Calculated properties

Crystal & Space group & Case & Functional & Calculated E$_{g}$ [eV] \\
\hline
Sr$_{3}$Ca$_{3}$HfO$_{8}$ & C2/m & +2% uniaxial strain along [001], other dimensions held & DFT-HSE06 & 5.3 \\